Calculated properties

polar orthorhombic HfO2 (space group 29) with cation-site Ba at 6.25% and compensating O vacancies on 3.12% of the O sublattice, zero external stress, one Hf30Ba2O62 SQS supercell, one domain, index 1 for the long axis and 3 for the polar axis, pointing along P relative to fluorite | LDA (remark: not checked against measurements) | piezoelectric tensor element e33: -1.60 C m⁻² | piezoelectric tensor element e31: -1.27 C m⁻² | piezoelectric tensor element e32: -1.71 C m⁻² | piezoelectric tensor element e15: -0.21 C m⁻² | piezoelectric tensor element e24: 0.50 C m⁻²
Si(100)(2×1)-H (one H atop each dimer atom) with 5.1 Br per nm² substituted for H, surface area of 1.18 nm² per cell | r²SCAN+rVV10 (remark: from a provisional projection) | average ICOHP of the Br-Si bonds for added Br coordinated to 1 Si: -6.41 eV | average Br–Si ICOBI of added Br atoms coordinated to 1 Si: 0.93